Calculated properties

Crystal, Symmetry, Case, Theory, Remark, Result
ordered Ba0.5Sr0.5O, R-3m, -, DFT (r2SCAN), without LO-TO splitting, highest phonon wavenumber at q = 0 (without LO–TO splitting) 411 cm^-1
HgC10N2H8Br2, Cmmm, -, r2SCAN+rVV10, -, H–C nearest-neighbor distance 1.08 Å; N–C nearest-neighbor distance 1.34 Å; nearest-neighbour C–C distance 1.38 Å; N–Hg nearest-neighbor distance 2.28 Å; Hg–Br nearest-neighbor distance 2.89 Å
CaBa2Si4B2O14, I-42m, at 600 K, DFT (r2SCAN), -, median phonon MFP for thermal transport 2.3 nm; v_median of heat-carrying phonons 2.3 km/s; thermal-conductivity-weighted median phonon lifetime 1.2 ps
La3SiN4F, Pnma, mobile holes (h⁺), HSE06 + spin-orbit coupling, -, thermoelectric power (TEP) at 600 K with doping of 1e+18 per cubic centimetre 701 μV K⁻¹; thermoelectric power (TEP) at 600 K with doping of 1e+19 per cubic centimetre 502 μV K⁻¹; thermoelectric power (TEP) at 600 K with doping of 1e+20 per cubic centimetre 304 μV K⁻¹; thermoelectric power (TEP) at 600 K with doping of 1e+21 per cubic centimetre 110 μV K⁻¹
BaTeF6, Fdd2, electron carriers, HSE06 + spin-orbit coupling, -, thermoelectric power (TEP) at 600 K with doping of 1e+18 per cubic centimetre -717 μV K⁻¹; thermoelectric power (TEP) at 600 K with doping of 1e+19 per cubic centimetre -519 μV K⁻¹; thermoelectric power (TEP) at 600 K with doping of 1e+20 per cubic centimetre -320 μV K⁻¹; thermoelectric power (TEP) at 600 K with doping of 1e+21 per cubic centimetre -123 μV K⁻¹
Mg4Bi2O9, P-3c1, -, DFT (r2SCAN), -, volume 11.5 Å³/atom
AgSrAsO4, Cmcm, mobile holes (h⁺), r2SCAN + spin-orbit coupling, -, thermoelectric power (TEP) at 600 K with doping of 1e+18 per cubic centimetre 763 μV K⁻¹; thermoelectric power (TEP) at 600 K with doping of 1e+19 per cubic centimetre 564 μV K⁻¹; thermoelectric power (TEP) at 600 K with doping of 1e+20 per cubic centimetre 367 μV K⁻¹; thermoelectric power (TEP) at 600 K with doping of 1e+21 per cubic centimetre 178 μV K⁻¹
rock-salt CaS, Fm-3m, at 300 K, DFT (r2SCAN), -, frequency ω at which the normalized cumulative κ_L of 100 nm grains reaches 50% 146 cm^-1; frequency ω at which the normalized cumulative κ_L of 100 nm grains reaches 90% 226 cm^-1